Computed values

first transition state in the aqueous cleavage of the Ti-O bond of TiF3-OSi(OH)3 (a cluster model of a silicate of Ti) by H2O2 (keeping its O-O bond), 3 further explicit waters, etchant at 1 mol/L, a path on which the metal first binds the new group; at this point: Ti-O forms | B3LYP-D4/C-PCM | Ti–O(leaving group) distance: 1.789 angstrom | imaginary frequency (absolute value): 60 cm-1 | incipient Ti–O bond length: 3.189 angstrom | ∠(forming bond, bond to LG): 71 deg